Computed values

Crystal  Symmetry  System  Method  Result
KTiCl3  C2/m  -  r2SCAN+U  volume 26 Å³ per atom
Rb2NiMnBr6  Fm-3m  compare: mixture  LDA  volume in LDA 25.25 Å³ per atom; formation energy in LDA -0.981 eV per atom; largest moment on an atom in LDA 3.82 μB
Zr8H9  R32  -  PBEsol  density 6.18 g/cm³; states at Fermi level 0.63 per eV per atom
LaLuIr4P4  P4mm  -  r2SCAN  density 12.23 g/cm³; cohesive energy 6.10 eV/atom; states at Fermi level 0.35 per eV per atom